Simulation summary

1. TS2 of Si-N scission by H₃PO₄(aq) (silicon nitride modeled as the cluster SiF₃-N(SiH₃)₂), 6 further explicit waters, etchant at 1 mol/L, associative path; at this point: H transfer: ωB97M-V/SMD//B3LYP-D4 Si-N Wiberg bond order (bond to the leaving group) 0.61, intrinsic atomic orbital charge on the central Si 1.98 e, intrinsic atomic orbital charge on the leaving N -1.21 e
2. tungsten (space group No. 229), Pd_W at a ⟨100⟩-type edge dislocation, Burgers vector ⟨100⟩, line along ⟨011⟩, glide plane (011), one defect per 8.9 Å of line: GGA-PBEsol distance from Pd to its nearest atom (in the bulk) 2.76 Å, Löwdin charge of Pd (in the bulk) 0.34 e
3. IGZO (space group No. 10), Hf–Zn complex (Hf_In–Zn_Ga), Ga and Zn ordered in rows, charge +1, spin 1/2, on the In site with 6 O at a mean 2.19 Å, about Cs symmetry, nucleus: Zn with 5 O at 1.96 to 2.20 Å, 2.05 Å from the atom with the most spin, mean of 2 alike: r²SCAN on HSE06 geometries (remark: the isotropic part lacks core polarization) isotropic ⁶⁷Zn hyperfine coupling a -12.9 MHz, axial ⁶⁷Zn hyperfine coupling b (A∥ = a + 2b) -1.01 MHz
4. clean GaP(110) surface, etch step *PH2 + *PH → *P + PH3(g) (PH3 forming from PH2 and a neighbouring PH; once the site has reacted with 3 HF), 1.25 nm² cell: r²SCAN+rVV10 (remark: its k-points omit Γ, so the gap may be too wide; the product's form varies between like surfaces) highest occupied level of the slab (after the step, with any gaseous product gone, relative to vacuum) -6.39 eV, lowest unoccupied level of the slab (after the step, with any gaseous product gone, relative to vacuum) -4.60 eV
5. amorphous SiO₂ (4.1 F nm⁻²), ligand transfer F* + SOCl2 → Cl* + SOFCl, which hands Cl to a top Si atom (originally bonded to 3 O and 1 F), 1.45 nm² cell: transition-state theory on ωB97M-V//r²SCAN+rVV10 with a CCSD(T) cluster correction (remark: r2SCAN+rVV10 missed its lab check on barriers; one patch of a glass that a learned potential made; the surface is metastable, as it has a lower form) log10 of the rate of crossing the barrier in s⁻¹ (from the gas at 1 Torr, per free site, 150 °C) -25.5, log10 of the rate of crossing the barrier in s⁻¹ (from the gas at 1 Torr, per free site, 250 °C) -20.4, log10 of the rate of crossing the barrier in s⁻¹ (from the gas at 1 Torr, per free site, 350 °C) -17.0, log10 of the rate constant of crossing the barrier in s⁻¹ (from the adsorbed state, 150 °C) -19.5, log10 of the rate constant of crossing the barrier in s⁻¹ (from the adsorbed state, 250 °C) -13.5, log10 of the rate constant of crossing the barrier in s⁻¹ (from the adsorbed state, 350 °C) -9.4
6. intermediate of the gas-phase reaction CoCp(CO) + Si(OH)3(Si(OH)3) → Co(Si(OH)3)2Cp(CO), triplet, with both the old and the new bonds; second reactant: a molecular model of an oxygen vacancy, which is an Si-Si bond; surface modeled: silica: r²SCAN-D4//ωB97X-D3(BJ) (remark: not checked against measurements) enthalpy at 298 K relative to the separated reactants -43.5 kJ/mol
7. indium phosphide, N–O complex (N_P–O_P), charge -1, atom: In with 1 N at 2.34 Å, 2 P at 2.73 Å and 1 O at 2.91 Å, 2.3 Å from the defect: PBEsol ΔSCF on r²SCAN geometries (remark: such values missed their lab check, which had only other elements; one k-point can split like atoms by about 0.3 eV) core-level In 3d binding-energy shift (relative to the perfect crystal) -0.82 eV
8. alpha-alumina (space group No. 167), interstitial Ni atom, net spin 1 μB at charge +3 and 2 μB at charge +2: r²SCAN (remark: such values missed their lab check) effective phonon energy (charge +3, along the +3/+2 configuration coordinate) 64 meV, relaxation energy (charge +2, from the geometry of charge +3) 1.36 eV, Huang Rhys factor (charge +2, from the geometry of charge +3) 18, effective phonon energy (charge +2, along the +3/+2 configuration coordinate) 67 meV, emission width at 0 K (electron capture at charge +3) 0.79 eV
9. indium zinc oxide (amorphous, 1 In per 1 Zn), O atom (bonded to 3 In and 1 Zn at 1.90 to 2.28 Å), defect-free, quenched sample 5: LAK on r²SCAN geometries (remark: such values missed their lab check; a learned potential made the glass) quadrupole coupling C_Q of ¹⁷O -2.08 MHz
10. bare Si0.5Ge0.5(100), with buckled dimers (p(2×2)), surface Si atom (bonded to 2 Ge, and to 2 O of the adsorbate; 1.2 Å below the adsorbate-free surface's top heavy atom) beside reacted O2 (split into O (on Si) and O (on Ge and Si)), coverage 0.82 per nm²: r²SCAN+rVV10 (remark: one random arrangement of the alloy; other products may be lower) shortest bond length Si-Ge 2.40 Å, longest bond length Si-Ge 2.42 Å, shortest bond length Si-O (to the adsorbate) 1.68 Å, longest bond length Si-O (to the adsorbate) 1.73 Å
11. H-terminated Si(110) (apart from the reaction site), band of the bend of SiH bonded to three Si (8 modes per cell) beside the reacting site before the step SnCl4(g) → SnCl3* + Cl* (at two bonded surface atoms (bare Si and bare Si)), 1.3 nm² cell: r²SCAN+rVV10 harmonic wavenumber of the band's lowest mode 605 cm-1, harmonic wavenumber of the band's highest mode 642 cm-1
12. outward hopping of atomic N at the Nb(110) facet, 1.6 N atoms/nm², from its most stable site 2.15 to 4.3 Å deep to that up to 2.15 Å deep: r²SCAN+rVV10 + harmonic transition-state theory on rescaled rev-vdW-DF2 geometries and vibrations (remark: the same calculation in rev-vdW-DF2 missed its lab check) log10 of the rate constant in s⁻¹ (200 °C) -7.8, log10 of the rate constant in s⁻¹ (300 °C) -4.1, log10 of the rate constant in s⁻¹ (400 °C) -1.6